Computed values

Compound	Symmetry	Case	Method	Result
N2SY2Zn	R3m	-	r²SCAN	magnetic moment per atom 0.00 Bohr magnetons per atom
Cs2I6LaNa	Fm-3m	-	r²SCAN	atomic volume 49.0 Å³/atom
AuBiK2	Cmcm	-	r2SCAN+rVV10	electron density-of-states effective mass 0.47 m₀; electron effective mass in the lightest direction 0.18 m₀; m*e along the heaviest axis 0.89 m₀; vertical energy gap from the conduction band edge to the next band up 0.22 eV; valence-band DOS effective mass 1.45 m₀; lowest hole effective mass in any crystal direction 1.15 m₀
La2LuSb2Y	P-4m2	-	r²SCAN	D_calc 7.03 g/cm3; signed distance to the hull of all other phases (positive above) 24 meV atom⁻¹; cohesion energy 4.57 eV atom⁻¹; density of states at the Fermi level 0.73 per eV per atom
BaPtSn	P-6m2	-	r²SCAN	theoretical E_gap 0.00 eV
N2ScTi	R-3m	-	r2SCAN, for the best-conducting or the mean polarisation	lowest plasmon energy (best-conducting or mean polarization) 1.98 eV
Y6Se5	C2/m	-	r²SCAN	average C_abs/V of a small sphere in water (λ = 700–1350 nm) 5.9 μm² per μm³; average C_abs/V of a small sphere in water (λ = 400–700 nm) 43.7 μm² per μm³
H5LaNaRh	P4/nmm	-	r²SCAN	magnetic moment per atom 0.00 Bohr magnetons per atom
Ge2SbY4	I-42d	-	r²SCAN	highest magnetic moment on any atom 0.11 μB; volume magnetization μ0M 0.06 T; abs((N_↑ − N_↓)/(N_↑ + N_↓)) at EF 72 %; magnetic energy difference ΔE = E_other − EFM (lowest-energy other order) 7 meV per magnetic atom
FPb3S3Tl	R3m	-	r2SCAN with spin-orbit coupling	r2SCAN Rashba coefficient αR at the valence band maximum 1.02 eV Å; ΔE_valley (VBM, r2SCAN) 0.000 meV
cubic perovskite rubidium magnesium fluoride	-	-	HSE06, of the electrons alone, at long wavelengths	double refraction 0.000; n 1.450
BeH4KNa	P6_3	-	r²SCAN	ΔEf -0.32 eV atom⁻¹
NaBBr4	I41/a	-	r²SCAN	ε_inf 2.97
C10N20Sr4Zr3	P222_1	-	r²SCAN	ΔEf -0.77 eV atom⁻¹
Cl3CsHg	P3_221	-	an optimally tuned hybrid (PBE-based)	optimally tuned αSR 42.8 %; spread of the Wannier function used for tuning 1.36 Å²
Na2PtS2	Cmc2_1	-	r²SCAN	atomic volume 20.0 Å³/atom
Be2P2S6	P-1	-	r2SCAN+rVV10	D_calc 2.42 g/cm3; signed distance to the hull of all other phases (positive above) 84 meV atom⁻¹; cohesion energy 3.87 eV atom⁻¹
Ag3Br7Cs2	Pm	-	an independent-particle absorption spectrum (r2SCAN+rVV10, shifted to HSE06's gap)	birefringence at 589 nm 0.821; index of refraction at 589 nm 2.25; theoretical energy of the absorption threshold above the fundamental gap 0.12 eV
BaMn2As2 (barium manganese arsenide)	I4/mmm	-	r2SCAN, averaged at 300 K	average hole effective mass 0.95 m₀
AuLiTe	P6_3mc	-	r2SCAN+rVV10	D_calc 8.36 g/cm3; signed distance to the hull of all other phases (positive above) 81 meV atom⁻¹; cohesion energy 3.18 eV atom⁻¹; density of states at the Fermi level 0.01 per eV per atom
BaBe4N4Sr	P4/m	temperature: 300	Boltzmann equation in PET-OMAD (on a structure that the potential relaxed and DFT didn't)	κ-weighted median phonon MFP (MLIP, BTE, 300 K) 8.7 nm
CsH (cesium hydride)	P6_3/mmc	-	DD-RSH-CAM with spin-orbit coupling	theoretical difference between the lowest direct and fundamental band gaps (E_dir − Eg) in DD-RSH-CAM 0.00 eV
RhTe (rhodium monotelluride)	Fm-3m	-	r²SCAN	ΔEf -0.11 eV atom⁻¹
Cs6MoO12W2	Fddd	-	HSE06, on the structure from r2SCAN	high-frequency dielectric constant (HSE06) 2.48